Compound & Space group & Method & Shear modulus [GPa] & E [GPa] \\
\hline
Y₃CBi & Cmmm, orthorhombic & r²SCAN & 46 & 113 \\
Th2Cu2Sn & Cmmm & r2SCAN+rVV10 & 36 & 95 \\
CuHg₃Se₄ & I4̄2m, tetragonal & GGA-PBEsol & 15 & 41 \\
ilmenite CoMnO₃ & - & r²SCAN & 88 & 231 \\